Simulation summary

We ran DFT-r2SCAN on AlZnLiS3 (P21) and found that its density-of-states mass of the electrons is 0.31 mₑ, its density-of-states mass of the holes is 2.07 mₑ, its electrons' least distance to the next band, among the states near their edge is 0.42 eV, its electron mass in the lightest direction is 0.27 mₑ, its electron mass in the heaviest direction is 0.38 mₑ and its distance from the electrons' edge to the other spin's is 0.00 eV.
We ran a calculation of effective masses (r2SCAN on HSE06's structure, without spin-orbit coupling) on BiAsO4 (I41/a) and found that its density-of-states mass of the electrons is 1.58 mₑ, its density-of-states mass of the holes is 3.01 mₑ, its mean hole mass is 1.27 mₑ, its electrons' least distance to the next band, among the states near their edge is 1.00 eV, its electron mass in the lightest direction is 0.55 mₑ and its electron mass in the heaviest direction is 0.70 mₑ.
When AuCs5I4 (C2/m) is calculated with r2SCAN+rVV10, the density-of-states mass of the electrons is 2.32 mₑ, the density-of-states mass of the holes is 4.99 mₑ, the electrons' least distance to the next band, among the states near their edge is 0.24 eV, the electron mass in the lightest direction is 0.40 mₑ, the electron mass in the heaviest direction is 24.55 mₑ and the distance from the electrons' edge to the other spin's is 0.00 eV.
When GaNaSe2 (I-42d) is calculated with r2SCAN+rVV10, without spin-orbit coupling, at 300 K, the density-of-states mass of the electrons is 0.24 mₑ and the density-of-states mass of the holes is 0.67 mₑ.
When alpha-strontium germanate is calculated with r2SCAN+rVV10, the density-of-states mass of the electrons is 0.45 mₑ, the density-of-states mass of the holes is 5.94 mₑ, the electrons' least distance to the next band, among the states near their edge is 1.27 eV, the electron mass in the lightest direction is 0.45 mₑ, the electron mass in the heaviest direction is 0.46 mₑ and the distance from the electrons' edge to the other spin's is 0.00 eV.
When GeAs2O7 (C2) is calculated with r2SCAN+rVV10, the density-of-states mass of the electrons is 0.38 mₑ, the density-of-states mass of the holes is 4.67 mₑ, the electrons' least distance to the next band, among the states near their edge is 3.63 eV, the electron mass in the lightest direction is 0.37 mₑ, the electron mass in the heaviest direction is 0.40 mₑ and the distance from the electrons' edge to the other spin's is 0.00 eV.
When GeO2 (Pbca) is calculated with r2SCAN+rVV10, the density-of-states mass of the electrons is 0.27 mₑ, the density-of-states mass of the holes is 8.29 mₑ, the electrons' least distance to the next band, among the states near their edge is 2.47 eV, the electron mass in the lightest direction is 0.26 mₑ, the electron mass in the heaviest direction is 0.28 mₑ and the distance from the electrons' edge to the other spin's is 0.00 eV.
We ran r2SCAN+U+rVV10, without spin-orbit coupling, at 300 K on Mg3NiO4 (Pm-3m) and found that its density-of-states mass of the electrons is 3.24 mₑ and its density-of-states mass of the holes is 12.02 mₑ.
When indium disilicate (In2Si2O7) (C2/m) is calculated with r2SCAN+rVV10, the density-of-states mass of the electrons is 0.38 mₑ, the density-of-states mass of the holes is 12.95 mₑ, the electrons' least distance to the next band, among the states near their edge is 3.45 eV, the electron mass in the lightest direction is 0.37 mₑ, the electron mass in the heaviest direction is 0.43 mₑ and the distance from the electrons' edge to the other spin's is 0.00 eV.
When lithium tellurate (Li2TeO4) (P4122) is calculated with r2SCAN+rVV10, the density-of-states mass of the electrons is 0.62 mₑ, the density-of-states mass of the holes is 10.44 mₑ, the electrons' least distance to the next band, among the states near their edge is 0.97 eV, the electron mass in the lightest direction is 0.64 mₑ, the electron mass in the heaviest direction is 0.65 mₑ and the distance from the electrons' edge to the other spin's is 0.00 eV.
We ran r2SCAN+rVV10 on gallium arsenate (GaAsO4) (Imma) and found that its density-of-states mass of the electrons is 0.27 mₑ, its density-of-states mass of the holes is 6.47 mₑ, its electrons' least distance to the next band, among the states near their edge is 1.82 eV, its electron mass in the lightest direction is 0.22 mₑ, its electron mass in the heaviest direction is 0.31 mₑ and its distance from the electrons' edge to the other spin's is 0.00 eV.
We ran DFT-r2SCAN on GaCl3 (P21/c) and found that its density-of-states mass of the electrons is 0.66 mₑ, its density-of-states mass of the holes is 13.21 mₑ, its electrons' least distance to the next band, among the states near their edge is 0.44 eV, its electron mass in the lightest direction is 0.67 mₑ, its electron mass in the heaviest direction is 0.72 mₑ and its distance from the electrons' edge to the other spin's is 0.00 eV.
When V5Ag8K2Rb5O20 (C2) is calculated with r2SCAN+rVV10, the density-of-states mass of the electrons is 1.97 mₑ, the density-of-states mass of the holes is 2.46 mₑ, the electrons' least distance to the next band, among the states near their edge is 0.15 eV, the electron mass in the lightest direction is 0.98 mₑ, the distance from the electrons' edge to the other spin's is 0.00 eV and the electrons' distance to the next band at their edge is 0.18 eV.
We ran a calculation of effective masses (r2SCAN on HSE06's structure, without spin-orbit coupling) on Zn2LiBS4 (I-4) and found that its density-of-states mass of the electrons is 0.47 mₑ, its density-of-states mass of the holes is 1.91 mₑ, its mean hole mass is 0.89 mₑ, its electrons' least distance to the next band, among the states near their edge is 0.01 eV, its electron mass in the lightest direction is 0.37 mₑ and its electron mass in the heaviest direction is 0.68 mₑ.
When TiSn2O6 (P42/mnm) is calculated with a calculation of effective masses (r2SCAN on HSE06's structure, without spin-orbit coupling), the density-of-states mass of the electrons is 1.16 mₑ, the density-of-states mass of the holes is 1.60 mₑ, the mean hole mass is 1.64 mₑ, the electrons' least distance to the next band, among the states near their edge is 0.88 eV, the electron mass in the lightest direction is 0.59 mₑ and the electron mass in the heaviest direction is 1.75 mₑ.